Calculated properties

## WTe2, neutral W-on-Te antisite in a sheet, supercell of 36 atoms
DFT (PBE) results
height between the outermost atoms: 3.869 Å
mean outward shift of the defect site's first shell of neighbours: 0.223 Å
largest shift of a host atom: 0.247 Å

## γ-HAlO2 [Cmc2_1], two-dimensional crystal, 2L
PBE+D3(BJ) results
height between the outermost atoms: 11.28 Å
mean spacing of the layers: 5.964 Å

## GeBi2Te4, neutral Bi-on-Te antisite (6-fold site) in a sheet, with +1% equibiaxial in-plane strain applied to a 28-atom cell
DFT (PBEsol) results
height between the outermost atoms: 10.86 Å
mean outward shift of the defect site's first shell of neighbours: -0.012 Å
largest shift of a host atom: 0.060 Å

## CuBr2, neutral vacancy on the Br sublattice in a sheet, supercell of 36 atoms
DFT (PBE) results
height between the outermost atoms: 3.255 Å
mean outward shift of the defect site's first shell of neighbours: 0.394 Å
largest shift of a host atom: 0.873 Å

## SnO2, In substituting for Sn in a sheet, 25% In
DFT (PBE) results
height between the outermost atoms: 2.052 Å
mean distance from the doped site to its 6 nearest neighbours: 2.182 Å
change in area per atom: 2.021 %

## TiS2, neutral Ti vacancy in a sheet, 48-atom cell
DFT (PBEsol) results
height between the outermost atoms: 2.914 Å
mean outward shift of the defect site's first shell of neighbours: 0.000 Å
largest shift of a host atom: 0.086 Å

## ordered In0.5Ga0.5Te, neutral vacancy on the Ga sublattice (site 2 of 2) in a sheet, supercell of 36 atoms
DFT (PBE) results
height between the outermost atoms: 5.352 Å
mean outward shift of the defect site's first shell of neighbours: -0.625 Å
largest shift of a host atom: 1.197 Å

## HfZrS3Se, P at the S position (site 1 of 3) in a sheet, 8.33% P-doped
DFT (LDA) results
height between the outermost atoms: 3.144 Å
mean distance from the doped site to its 3 nearest neighbours: 2.515 Å
change in area per atom: -1.146 %

## Hf3S4Se2, neutral S vacancy (site 2 of 2) in a sheet, 27-atom cell
DFT (PBEsol) results
height between the outermost atoms: 3.421 Å
mean outward shift of the defect site's first shell of neighbours: 0.317 Å
largest shift of a host atom: 0.329 Å

## H2P2ZrO6 [P-3m1], two-dimensional crystal, 2L
PBE+D3(BJ) results
height between the outermost atoms: 11.56 Å
mean spacing of the layers: 5.468 Å

## NbW2S3Se3, neutral vacancy on the Se sublattice (next to 3 W) in a sheet, supercell of 27 atoms
DFT (PBEsol) results
height between the outermost atoms: 3.464 Å
mean outward shift of the defect site's first shell of neighbours: -0.053 Å
largest shift of a host atom: 0.147 Å

## In4TeSeS2, neutral vacancy on the In sublattice (next to 1 In, 1 S and 2 Te) in a sheet, supercell of 32 atoms
DFT (PBE) results
height between the outermost atoms: 5.689 Å
mean outward shift of the defect site's first shell of neighbours: -0.492 Å
largest shift of a host atom: 1.385 Å